DFT results

a freestanding anatase (I41/amd) TiO₂ (101) slab with 6 cation layers (Zn-doped on Ti sites in a 2×1 cell, 1 Zn and 1 O vacancy per 39 Å² cell, bare, dopants in the middle layers) was studied in r2SCAN on r2SCAN+rVV10 geometries (remark: not checked against measurements), where its solution energy (taking up wurtzite ZnO and giving off rutile TiO2) equals 1.787 eV per Zn and its magnitude of the change on doping in the vacuum-level step equals 0.08 eV.